Calculated properties

compound  symmetry  method  calculated band-gap energy [eV]
Zn₃PbSe₄  Pm3̄m  HSE06  0.00